Simulation summary

indium monophosphide (InP) in P6$_3$mc, wurtzite-type, sheared along [1-100] on (0001) with the remaining stresses relaxed to zero
functional: r²SCAN
separation of the indium–phosphorus neighbours most extended by the load when sheared to 38.5% strain: 2.866 angstrom